Computed values

Crystal & Symmetry & Case & Method & Remark & Result \\
\hline
a single Ir adatom at a B step (with a triangular microfacet), with Ta in every second site of its edge, of Ir(111) & - & - & transition-state theory on RPBE with r2SCAN+rVV10's prefactor & the same calculation in r2SCAN+rVV10 missed its lab check on barriers; the added element's arrangement is assumed & terrace diffusion hop rate per path at 25 °C 51000 s⁻¹; terrace diffusion hop rate per path at 100 °C 1.8e+06 s⁻¹ \\
α-gallium oxide & - & phosphorus dopant on an oxygen site & G0W0 from r2SCAN + r2SCAN relaxation energies & an unsure finite-size correction; the host's gap may be too narrow; not converged with the cell's size; not checked against measurements & trap level E$_t$ − E$_v$ (7+/5+) 1.82 eV \\
amorphous In-Ga-Zn oxide (In:Ga:Zn = 3:1:1) & - & O atom (neighbours In at 2.01 Å (which has 5 O), In at 2.05 Å (5 O), In at 2.09 Å (5 O); 2.54 Å from the defect) at an O vacancy with one H 2.9 Å away (charge -1; as H on metal; the missing O was bonded to 2 In, 1 Ga and 1 Zn; the metals nearest to the vacant site are In at 1.4 Å, Ga at 1.7 Å, In at 2.5 Å, Zn at 2.5 Å and In at 3.6 Å) & LAK ΔSCF on r2SCAN geometries & not checked against measurements; a learned potential made the glass; metals trap two of the electrons, and in HSE06 such forms are almost never as stable as charge +1; without the cell's charged background, about 0.2 eV higher per unit of positive charge & oxygen 1s core-level binding energy minus its mean value in the film without defects -0.63 eV \\
gallium zinc oxide (amorphous, 1 Ga per 1 Zn) & - & O atom (bonded to 2 Ga and 1 Zn; 3.69 Å from the defect) at interstitial H (charge -1; as H on metal; nearest metals Zn at 1.6 Å, Zn at 1.8 Å, Ga at 2.8 Å, Zn at 2.9 Å and Zn at 2.9 Å) & DFT-r2SCAN & such values missed their lab check; a learned potential made the glass; usually not the lowest form at this charge & nuclear quadrupole coupling constant C_Q of ¹⁷O 4.01 MHz; asymmetry parameter η of the electric field gradient tensor 0.60 \\
wurtzite aluminum nitride & P6$_3$mc & platinum dopant on an aluminum site, charge -2, spin 1/2, about C1 symmetry, nucleus: Pt with 3 N at 2.06 to 2.18 Å, part of the defect and with the most spin & DD-PBE0 on HSE06 geometries & transition-metal guests' couplings missed their lab check; the orbital term is left out, and may be large & anisotropic ¹⁹⁵Pt hyperfine coupling constant b (A∥ = a + 2b) -279 MHz \\
W & Pm-3n & Cr on W's site, the lowest of the inequivalent sites & optB86b-vdW on r2SCAN geometries & not checked against measurements & dissolution energy of Cr, referenced to bulk Cr 0.29 eV \\
AlAs (space group F-43m) doped with 6.8×10²⁰ cm⁻³ C occupying 3.12% of the Al sublattice & - & non-SOC calculation, ordered array of neutral impurities, host at its undoped r2SCAN lattice constants & TASK on r2SCAN geometries & not checked against measurements & theoretical doped-minus-undoped band gap difference using the host-like band edges -0.061 eV \\
vapor-phase ligand metathesis of NbI$_5$ with Al(C$_2$H$_5$)$_3$ giving Nb(C$_2$H$_5$)I$_4$ and Al(C$_2$H$_5$)$_2$I & - & - & ωB97X-D3(BJ) & - & relative entropy ΔS of the singlet TS in step 1 of 2 at 298 K and 1 bar (separated reactants as zero) -205.7 J/(mol K); zero-point energy contribution to the transition-state enthalpy relative to the separated reactants (singlet pathway, step 1 of 2) 4.3 kJ mol⁻¹ \\
precursor complex for the gas-phase SnCl$_2$ + SiF$_2$ → Sn(SiClF$_2$)Cl insertion & - & multiplicity = 1 & r2SCAN-D4//ωB97X-D3(BJ) & not checked against measurements & enthalpy change from the free reactants at 298 K -52.1 kJ mol⁻¹ \\
ZrO$_2$(-111) (monoclinic, hydroxylated, bridging OH at 4.5 nm⁻²) & - & surface Zr atom (bonded to 6 O, and to Cl of the adsorbate; 1.6 Å below the adsorbate-free surface's top heavy atom) beside the adsorbed product of the step O-H* + TaCl5 → O-TaCl4* + HCl, surface coverage 0.75 nm⁻² & r2SCAN on r2SCAN+rVV10 geometries & the product may have lower forms & Bader atomic charge q(Zr) in the electronic ground state 2.62 e; Bader atomic charge q(Zr) in the core-hole final state, hole charge counted 2.67 e \\
indium zinc oxide (amorphous, 2 In per 1 Zn) & - & In atom (bonded to 5 O; 3.27 Å from the defect) at two interstitial H from a split H2 (charge 0; as one H on metal and a hydroxyl; the metals nearest to either H are Zn at 1.6 Å, Zn at 1.7 Å, In at 2.6 Å, Zn at 2.6 Å and In at 2.6 Å) & HSE06 on r2SCAN geometries & such values missed their lab check, which had only other elements; a learned potential made the glass & ¹¹⁵In NMR quadrupolar coupling parameter C_Q 318 MHz \\
substitutional S at the Zr site 4.6 Å below the Si-terminated ZrSi$_2$(021) surface & - & axes c < a < b, S relaxes off the site & RPBE on rescaled rev-vdW-DF2 geometries & the same calculation in rev-vdW-DF2 missed its lab check on pure metals & E$_{sub}$ (S from H$_2$S(g) − H$_2$(g), Zr to Zr(s)) 4.37 eV \\
Na atom occupying an Ru site in amorphous Ru$_{80}$P$_{20}$ & - & site-averaged & DFT-r2SCAN & this method missed its lab check; a learned potential made the glass; only 1 site gave a value; sites were chosen for an easy hop of the host's atom & vacancy-hop activation energy relative to Ru self-diffusion (migration barrier difference minus binding energy) -1.85 eV \\
otherwise passivated Si(001)-(2×1):H surface & - & reaction GeCl3* + H* → GeCl2* + HCl(g) (elimination from an adsorbed fragment; the group's Cl leaves with the other site's H) at the two atoms of one dimer (Si-GeCl3 and Si-H), lateral cell size 2.36 nm² & r2SCAN+rVV10 & its k-points omit Γ, so the gap may be too wide & top of the slab's occupied states referenced to vacuum before the step -5.70 eV; lowest unoccupied energy level of the starting slab with respect to vacuum -3.75 eV \\
hydroxylated α-cristobalite SiO$_2$(101) (single silanols, 4.9 OH/nm²) & - & reaction Zn-O-H* + ZnEt2 → Zn-O-ZnEt* + C2H6 (next cycle's ligand exchange; following O-H* + ZnMe2 → O-ZnMe* + CH4 and then O-ZnMe* + H2O → O-Zn(OH)* + CH4; the grafted Zn is bonded to one O and one OH of the surface), lateral cell size 1.63 nm² & r2SCAN+rVV10 & the reference surface relaxed to a lower form & new Zn-O bond length in the product 1.78 Å \\
a 6-atom Ni cluster on β-Si3N4(10-10) with 4.5 NH2 and 4.5 NH per nm² & - & lowest form found, unreacted with the surface & DFT-PBEsol & the same calculation in r2SCAN+rVV10 missed its lab check; may include a change of the surface itself; an atom lies within the surface; rests on an intact structure that is metastable against reacting with the surface; the program warned about an electronic state & dissociation energy for loss of one atom as an isolated adatom 0.94 eV \\
perovskite CaTiO3 with 1 Na for Ca and 1 F for O in 8 formula units & - & lowest arrangement found, stress-free, space group Pm, pseudocubic axes a ≤ b ≤ c & DFT (LDA) & not checked against measurements; the perovskite cell's tilts and polarity may come from its cation order; includes local shifts around the defects & avg. Ti polar shift ∥ a 0.020 Å; average polar displacement of Ti along b 0.000 Å; c component of the average Ti polar displacement 0.069 Å \\
Mo$_3$Al intermetallic & Pm-3n & interstitial boron, most favorable position, B surrounded by 5 Mo and 2 Al atoms, supplied by B$_2$H$_6$ decomposition with H$_2$ evolution & DFT-r2SCAN & not checked against measurements & solution energy without ZPE correction 2.61 eV; E$_{sol}$ (with ZPE) 2.29 eV \\
gallium zinc oxide (amorphous, 1 Ga per 5 Zn) & - & Zn atom (bonded to 4 O; 3.86 Å from the defect) at interstitial H (charge -1; as a hydroxyl; nearest metals Zn at 2.5 Å, Zn at 2.5 Å, Zn at 3.3 Å, Zn at 3.4 Å and Zn at 3.6 Å) & DFT-r2SCAN & not checked against measurements; a learned potential made the glass; it may ionize in a larger cell; metals trap two of the electrons, and in HSE06 such forms are almost never as stable as charge +1; without the cell's charged background, about 0.2 eV higher per unit of positive charge; with the core hole its sign may differ & ΔE$_B$(Zn 1s, initial state) with respect to the pristine-film Zn average -0.28 eV; defect-induced initial-state shift in the Zn 1s binding energy of the same atom 0.02 eV \\
sapphire (alumina) & - & interstitial tantalum, charge -1, spin 1, about C1 symmetry, nucleus: Al with 3 O at 1.78 to 1.90 Å, 2.61 Å from the atom with the most spin & DFT-HSE06 & this charge is never the stable one; the ground state is unsure & ²⁷Al quadrupolar coupling constant -12.5 MHz; η$_Q$ 0.13; atomic spin population (Voronoi partitioning) 0.093 electrons; integrated s spin density inside the atomic PAW sphere 0.010 electrons; integrated p spin density inside the atomic PAW sphere 0.018 electrons; integrated d spin density inside the atomic PAW sphere 0.009 electrons \\
a single Ag adatom at an A step (with a square microfacet) of Al(111) & - & - & DFT-PBEsol & the same calculation in r2SCAN+rVV10 missed its lab check on barriers & terrace hopping barrier, upper terrace 0.076 eV; edge-diffusion activation barrier at the lower step edge (hop mechanism) 0.372 eV; downhill hopping barrier across the step, from the upper edge 0.200 eV; saddle-point energy for hopping down the step relative to the terrace-diffusion saddle point 0.066 eV; descent saddle-point energy for the exchange mechanism, relative to the upper-edge adsorption site 0.015 eV; Ehrlich–Schwöbel barrier via atomic exchange (saddle-point energy at the step minus that on the terrace) -0.119 eV \\
a Si dangling bond (backed by three O) near the interface of SiO2 on Si0.5Ge0.5(001) strained to Si & - & 3.6 Å into the amorphous SiO2 from interface 2, total charge 0, reaction: Si-F + H2O → Si-OH + HF & RPBE & one path at one site in one model; not checked against measurements & relative energy of the initial configuration (zero: neutral passivated defect alone + gaseous H$_2$O) 0.34 eV; transition state (TS) energy with the non-interacting neutral passivated defect and H$_2$O gas molecule as the reference 1.58 eV \\
monoclinic hafnium oxide & - & sulfur dopant on an oxygen site paired with a magnesium dopant on a hafnium site, charge +1, spin 1/2, on the O site with 3 Hf at a mean 2.08 Å, about C1 symmetry, nucleus: Hf with 7 O at 2.02 to 2.25 Å and 1 S at 3.15 Å, 3.15 Å from the atom with the most spin & PBEsol on HSE06 geometries & this charge is never the stable one; the isotropic part lacks core polarization & Hf-177 isotropic HFCC 14.6 MHz; axial part (A∥ − A$_{iso}$)/2 of the ¹⁷⁷Hf hyperfine tensor 1.44 MHz \\
cubic yttrium oxide & Ia-3 & germanium dopant on an yttrium site paired with an aluminum dopant on an yttrium site, charge 0, spin 1/2, on the Y site with 6 O at a mean 2.28 Å and the Y site with 6 O at a mean 2.28 Å, about C1 symmetry, nucleus: O with 1 Ge at 1.89 Å and 3 Y at 2.37 to 2.47 Å, 1.89 Å from the atom with the most spin & DD-PBE0 on HSE06 geometries & this charge is never the stable one & isotropic hyperfine interaction with the oxygen-17 nucleus -64.3 MHz; ¹⁷O anisotropic hfi parameter (A∥ − a)/2 -16.7 MHz; electric quadrupole interaction constant eQV_zz/h of O-17 -4.99 MHz; atomic spin population (Voronoi partitioning) 0.104 electrons \\
a-In–Ga–Zn–O with cation ratio In:Ga:Zn = 1:4:1 & - & O atom (bonded to 1 In and 2 Ga; 3.44 Å from the defect) at interstitial H (charge -1; as a hydroxyl; nearest metals Ga at 2.5 Å, Ga at 2.7 Å, In at 2.7 Å, In at 2.7 Å and Zn at 2.8 Å) & LAK on r2SCAN geometries & such values missed their lab check; a learned potential made the glass; metals trap two of the electrons, and in HSE06 such forms are almost never as stable as charge +1; includes a lasting rearrangement of the glass & nuclear quadrupole coupling constant C_Q of ¹⁷O 4.06 MHz \\
indium phosphide (InP) & F-43m & In-site Be at a perfect (undissociated) screw dislocation, Burgers vector 1/2⟨110⟩, line along ⟨110⟩, core structure: glide set, reconstructed with a double period, one defect per 16.7 Å of line & HSE06 on r2SCAN geometries & the same calculation in r2SCAN missed its lab check in Si & dislocation binding energy for a Fermi level 0.55 eV above the valence band maximum, positive if attractive 1.09 eV; dislocation binding energy for a Fermi level 1.25 eV above the valence band maximum, positive if attractive 0.22 eV \\
TiO2 & I41/amd & anatase structure, in tension along [001], other stresses relaxed & DFT-r2SCAN & past the first instability in r2SCAN & transverse strain along [100] at 17.5% tensile strain -5.1 %; transverse strain along [100] at 20% tensile strain -5.7 %; transverse strain along [100] at 22.5% tensile strain -6.3 %; transverse strain along [100] at 25% tensile strain -6.9 % \\
As on the Ga site near the interface of Al$_2$O$_3$ on As-terminated In$_{0.5}$Ga$_{0.5}$As(001) & - & 5.4 Å into the In$_{0.5}$Ga$_{0.5}$As from interface 2, lower As-terminated (001) In$_{0.5}$Ga$_{0.5}$As surface against Al$_2$O$_3$, 4 As nearest neighbours & TASK & one site in one model; not converged with the cell's size; the same calculation in HSE06 missed its lab check & effective correlation energy U_eff at charge state -1 -0.23 eV \\
HfZrO4 & Pc & Ga on Hf's site next to Y on Zr's site, polar orthorhombic phase, Hf and Zr in alternate (001) planes, charge 0, atom: Y with 8 O at 2.17 to 3.00 Å, part of the defect & r2SCAN ΔSCF & such values missed their lab check, which had only other elements & Y 3d BE shift referenced to the yttrium-on-hafnium defect with charge -1 0.28 eV; initial-state contribution to the Y 3d core-level shift relative to substitutional Y on the Hf site in charge state -1 0.27 eV; core-hole screening contribution to the Y 3d binding-energy shift with respect to substitutional Y_Hf with charge -1 0.01 eV \\
Li-Hf co-doped h-BN-like GaN (4.17% Li, 8.33% Hf of cation sites), constrained to be planar & - & zero stress, one Ga$_{42}$Hf$_4$Li$_2$N$_{48}$ special quasirandom structure (SQS) & DFT-r2SCAN & not checked against measurements & relative energy (wurtzite phase = 0) 374.5 meV per formula unit \\
zinc-blende GaP & F-43m & Mg on Ga's site next to O on P's site, charge -1, spin 1/2, about Cs symmetry & DD-PBE0 on HSE06 geometries & - & spin population summed over all Ga atoms 0.56 electrons; spin population summed over all Mg atoms 0.04 electrons; spin population summed over all O atoms 0.09 electrons; spin population summed over all P atoms 0.31 electrons \\
a-In–Ga–Zn–O with cation ratio In:Ga:Zn = 5:1:3 & - & O atom (bonded to 3 In and 1 Zn; 3.33 Å from the defect) at an O vacancy (charge +2; the missing O was bonded to 2 In and 2 Zn; nearest metals In at 2.1 Å, Zn at 2.4 Å, In at 2.6 Å, Zn at 2.8 Å and Zn at 2.8 Å) & LAK on r2SCAN geometries & such values missed their lab check; a learned potential made the glass; includes a lasting rearrangement of the glass & nuclear quadrupole coupling constant C_Q of ¹⁷O -1.73 MHz \\